## Ti₄Fe₃Rh (space group Im-3m)
r2SCAN meta-GGA results
formation energy: -0.4 eV per atom

## AgScTe2 (space group R-3m)
r2SCAN meta-GGA results
formation energy: -0.9 eV per atom

## PrB₂O₄Br (space group P-1)
DFT (PBE) results
formation energy: -2.6 eV per atom

## Li3PdGe (space group P63mc)
r2SCAN+rVV10 results
formation energy: -0.4 eV per atom

## Rb₃CuO₃ (space group Cmcm)
r2SCAN meta-GGA results
formation energy: -1.1 eV per atom

## NiMo₂O₆ (space group Pnnm)
r2SCAN+U results
formation energy: -1.8 eV per atom

## Ba₂CoTiO₆ (space group P-3m1)
r2SCAN+U results
formation energy: -2.6 eV per atom

## ordered Mg₀.₂₅Hg₀.₇₅Se (space group P-4m2)
r2SCAN+rVV10 results
formation energy: -0.5 eV per atom